First-principles data

| Compound | Symmetry | System | Method | Result |
|---|---|---|---|---|
| TaWN | P3m1 | - | DFT-r2SCAN | cell volume per atom 12.8 Å^3/atom |
| CdAg | Pm-3m | on the lattice of MgAg | LAK | mean density of states in a window of roughly ±0.2 eV centred on EF 0.248 states/eV per atom; avg. Fermi velocity vF 15.03 10⁵ m/s; Hill shear modulus 25.31 GPa; Young's modulus E in the Hill approximation 69.96 GPa; stiffness matrix element C11 106.5 GPa; stiffness matrix element C12 94.92 GPa |
| TiSe | P-6m2 | on the lattice of TiS | DFT-PBEsol | mean density of states in a window of roughly ±0.2 eV centred on EF 0.167 states/eV per atom; avg. Fermi velocity vF 2.688 10⁵ m/s |
| Ru2Pt | P-3m1 | - | PET-OMAD-S (machine-learned potential) | compression modulus 296 GPa |